DFT results

Formula	System	Theory	Remark	Energy change upon passivation, with atoms supplied by or released as F2 molecules and the Fermi energy at the center of the GaN bandgap (negative when exothermic) [eV]	Passivation ΔE (exothermic negative) for reaction with HF giving off 1/2 H2, Fermi level at gap center of GaN [eV]
•N≡Ga3 dangling bond with an added F, near the interface of Si3N4 on polar-face GaN	d = 1.0 Å into GaN, interface 2: N-polar GaN(000-1)/Si3N4	r2SCAN	one site in one model; the site was built around H, so may be tight; a lower structure may be missing; the passivant doesn't stay bonded at the defect; the defect moves or rebonds away from this site; its depth differs with its charge; not checked against measurements	-1.92	0.89
an N vacancy with added F near the interface of Al2O3 on GaN(0001)	6.2 Å into the GaN from interface 2, the N face, (000-1), of GaN against Al2O3	HISS	one site in one model; not checked against measurements	-4.58	-1.54